DFT results

When a Ga atom (bonded to 4 O; 3.92 Å from the defect) at an O vacancy holding one H (charge -1; as H on metal; the missing O was bonded to 3 Ga; nearest metals Ga at 1.7 Å, Ga at 1.8 Å, Ga at 2.2 Å, In at 3.2 Å and Ga at 3.4 Å) in amorphous In-Ga oxide (In:Ga = 1:5) is calculated with LAK on r2SCAN geometries (remark: such values missed their lab check; a learned potential made the glass; metals trap two of the electrons, and in HSE06 such forms are almost never as stable as charge +1; the sign means little, as η is near 1), the quadrupole coupling C_Q of ⁷¹Ga is -21.0 MHz. We ran r2SCAN with semicore states on a Ga atom (bonded to 4 O at 1.81 to 1.95 Å) in Ga2O3 with an amorphous structure (defect-free quenched configuration #5) (remark: such values missed their lab check; a learned potential made the glass) and found that its quadrupole coupling C_Q of ⁷¹Ga is -25.5 MHz. We ran r2SCAN on a Ga atom (bonded to 4 O; 3.75 Å from the defect) at an O vacancy (charge +2; the missing O was bonded to 2 Ga and 1 Zn; nearest metals Ga at 2.3 Å, Zn at 2.4 Å, Ga at 2.6 Å, Ga at 3.5 Å and Ga at 3.6 Å) in amorphous In-Ga-Zn-O (In:Ga:Zn = 1:4:1) (remark: such values missed their lab check; a learned potential made the glass) and found that its quadrupole coupling C_Q of ⁷¹Ga is 11.3 MHz and its field-gradient asymmetry η is 0.52. When a Ga atom (bonded to 4 O; 3.20 Å from the defect) at an O vacancy (charge 0; the missing O was bonded to 2 Ga and 1 Zn; nearest metals Ga at 1.5 Å, Ga at 1.6 Å, Zn at 2.4 Å, Zn at 3.1 Å and Ga at 3.2 Å) in amorphous Ga-Zn oxide (Ga:Zn = 2:1) is calculated with HSE06 on r2SCAN geometries (remark: such values missed their lab check; a learned potential made the glass), the quadrupole coupling C_Q of ⁷¹Ga is 19.5 MHz. We ran r2SCAN on a Ga atom (neighbours O at 1.92, 1.96 and 1.99 Å; H at 1.61 and 1.87 Å; nearest metal Ga at 3.02 Å; 1.61 Å from the defect) at an O vacancy holding two H (charge 0; as two H on metals; the missing O was bonded to 2 Ga and 1 Zn; nearest metals Ga at 1.7 Å, Ga at 1.9 Å, Zn at 2.0 Å, Ga at 3.0 Å and Ga at 3.2 Å) in gallium zinc oxide (amorphous, 5 Ga per 1 Zn) (remark: such values missed their lab check; a learned potential made the glass) and found that its quadrupole coupling C_Q of ⁷¹Ga is -27.1 MHz and its field-gradient asymmetry η is 0.80. We ran LAK on r2SCAN geometries on a Ga atom (bonded to 4 O at 1.79 to 1.92 Å) in indium gallium oxide (amorphous, 1 In per 2 Ga) (defect-free quenched configuration #4) (remark: such values missed their lab check; a learned potential made the glass) and found that its quadrupole coupling C_Q of ⁷¹Ga is -24.2 MHz. We ran HSE06 on r2SCAN geometries on a Ga atom (bonded to 4 O; 2.74 Å from the defect) at interstitial H (charge -1; as H on metal; nearest metals Zn at 1.7 Å, Ga at 1.8 Å, Zn at 2.6 Å, Ga at 2.7 Å and Zn at 2.7 Å) in gallium zinc oxide (amorphous, 1 Ga per 1 Zn) (remark: such values missed their lab check; a learned potential made the glass; usually not the lowest form at this charge) and found that its quadrupole coupling C_Q of ⁷¹Ga is -16.3 MHz. We ran r2SCAN with semicore states on a Ga atom (bonded to 4 O at 1.83 to 1.86 Å) (the higher in coupling of 2 such) in amorphous In-Ga-Zn-O (In:Ga:Zn = 2:3:1) (defect-free quenched configuration #5) (remark: such values missed their lab check; a learned potential made the glass) and found that its quadrupole coupling C_Q of ⁷¹Ga is -10.2 MHz.